Calculated properties

We ran DD-PBE0 on HSE06 geometries on Co$_{i}$ in alpha-Al$_{2}$O$_{3}$ [R$\bar{3}$c] (charge +1, spin 1, about S6 symmetry, nucleus: O with 4 Al at 1.88 to 2.03 Å and 1 Co at 2.05 Å, 2.05 Å from the atom with the most spin, mean of 6 alike) and found that its isotropic ¹⁷O HFCC is -18.8 MHz, its axial component of the ¹⁷O hyperfine tensor, (A∥ − A$_{iso}$)/2 is -3.82 MHz, its electric quadrupole interaction constant eQV_zz/h of O-17 is 1.74 MHz and its local spin population from Voronoi analysis is 0.028 electrons.
We ran r²SCAN on HSE06 geometries on a nearest-neighbor F$_{O}$–Y$_{Hf}$ pair in m-HfO$_{2}$ (charge -1, spin 1/2, on the O site with 3 Hf at a mean 2.08 Å, about C1 symmetry, nucleus: O with 4 Hf at 2.12 to 2.29 Å, 2.12 Å from the atom with the most spin) (remark: in a test radical the isotropic part was over 25% off the all-electron value) and found that its isotropic ¹⁷O HFCC is -9.72 MHz and its axial component of the ¹⁷O hyperfine tensor, (A∥ − A$_{iso}$)/2 is -6.99 MHz.